We ran r2SCAN with semicore states on an O atom (bonded to 1 In and 2 Ga at 1.88 to 2.08 Å) in am-InGaZnO4 (pristine structure from quench run 3) (remark: such values missed their lab check; a learned potential made the glass) and found that its nuclear quadrupole coupling constant C_Q of ¹⁷O is 3.03 MHz.

We ran HSE06 on r2SCAN geometries on an O atom (bonded to 3 In and 1 Zn; 3.30 Å from the defect) at interstitial H (charge +1; as a hydroxyl; nearest metals In at 2.6 Å, In at 2.7 Å, In at 2.8 Å, Ga at 2.8 Å and In at 2.9 Å) in In-Ga-Zn oxide (amorphous, 3:1:2 metal atomic ratio) (remark: such values missed their lab check; a learned potential made the glass) and found that its nuclear quadrupole coupling constant C_Q of ¹⁷O is -1.08 MHz.

We ran HSE06 on r2SCAN geometries on an O atom (bonded to 3 Ga; 3.87 Å from the defect) at an O vacancy holding one H (charge -1; as H on metal; the missing O was bonded to 3 Ga; nearest metals In at 1.6 Å, Zn at 1.7 Å, In at 2.6 Å, Ga at 2.7 Å and Zn at 3.9 Å) in In-Ga-Zn oxide (amorphous, 1:2:1 metal atomic ratio) (remark: such values missed their lab check; a learned potential made the glass; metals trap two of the electrons, and in HSE06 such forms are almost never as stable as charge +1) and found that its nuclear quadrupole coupling constant C_Q of ¹⁷O is 6.31 MHz.